Calculated properties

- m-HfO₂, Sn–Nb complex (SnHf–NbHf), charge state -2, total spin 1/2, approximate point group C1: PBEsol on HSE06 geometries total hafnium spin population 0.10 electrons, total niobium spin population 0.67 electrons, total oxygen spin population 0.24 electrons, total tin spin population 0.00 electrons
- ordered Hf₀.₅Zr₀.₅O₂ (Pc), La–La complex (LaZr–LaZr), polar orthorhombic phase, alternating Hf/Zr (001) layers, charge state -1, S = 1/2, approximately C1 symmetry: PBEsol on HSE06 geometries (remark: this charge is never the stable one) total hafnium spin population 0.00 electrons, total lanthanum spin population 0.04 electrons, total oxygen spin population 0.97 electrons, total zirconium spin population -0.01 electrons